Sr<sub>2</sub>Cr<sub>3</sub>As<sub>2</sub>O<sub>2</sub> [I-4m2], -2% biaxial strain in the (001) plane by r2SCAN => lowest zone-centre optic mode frequency (negative when imaginary) 47.86 cm-1
YZrCu<sub>2</sub> [Fm-3m] by PBEsol => bulk modulus B 99 GPa
Ba<sub>2</sub>LaTaO<sub>6</sub> [C2/m] by evGW0@r²SCAN => calculated minimum direct band gap 5.515 eV
VSe [Pnma] by r2SCAN => density 6.771 g/cm3, mean distance to the closest neighbouring atom 2.443 Å, unit-cell parameter a 6.355 Å, b-axis length 3.366 Å, cell parameter along the c axis 5.957 Å, average nearest-neighbor distance at the 8-coordinate V site 2.594 Å
GaPOS3 [P1], +2.4% uniaxial strain along [001], other dimensions held by HSE06 => calculated band gap 4.17 eV
TiVS<sub>2</sub>Te<sub>2</sub> [P-6m2] by HLE17 => magnetic moment 0.17 μB/atom
ZrNbCN [Pmma] by PET-OMat-S (machine-learned potential) => bulk modulus B 243 GPa
POF [P1] by r²SCAN+D3(BJ) => frequency of the highest optical mode at Γ in the computed cell 948.0 cm-1
ZrTi2AgN [No. 123] by PBEsol => bulk modulus B 172 GPa
CuSi<sub>2</sub>P<sub>3</sub> [Imm2] by SOGGA => ΔH<sub>f</sub> -0.21 eV/atom
ScZnGaO<sub>4</sub> [Imma] by evGW0@r²SCAN => calculated band gap 4.89 eV
GdCuO<sub>2</sub> [P6<sub>3</sub>/mmc], -2% biaxial strain in the (0001) plane by MACE-MPA-0 (machine-learned potential) => volume per atom 16.0 Å³ per atom